First-principles data

Within r²SCAN+rVV10, ordered Ba0.5Sr0.5Te (R-3m, no. 166) is found to have a net magnetic moment of 0.00 μB per atom.
LiY9W4O24 (P-1, no. 2) was studied in r2SCAN meta-GGA, where its formation energy equals -3.26 eV per atom.
Within HSE06, as a correction to r²SCAN+rVV10, a (100) slab of Lu2Y2C3 (I213, no. 199) is found to have an ionisation energy by HSE06 at the most stable face of 3.32 eV and an electron affinity by HSE06 of 2.17 eV.
CsZr3CoP2S2 (R-3m, no. 166) was studied in r2SCAN meta-GGA, where its shear modulus equals 54 GPa and its Young's modulus equals 136 GPa.